crystal & case & theory & remark & smallest-magnitude principal component of the indium-115 hyperfine interaction [MHz] & A(¹¹⁵In) principal value (second largest in magnitude) [MHz] & ¹¹⁵In HFC tensor principal value of greatest magnitude [MHz] \\
\hline
cubic indium(III) oxide & nitrogen-vacancy pair (N(O)–V(In)), charge 0, spin 1, on the In site with 6 O at a mean 2.19 Å, about C1 symmetry, nucleus: In with 6 O at 2.12 to 2.22 Å, 4.91 Å from the atom with the most spin & HSE06 & the isotropic part lacks core polarization & 4.26 & 4.36 & 5.92 \\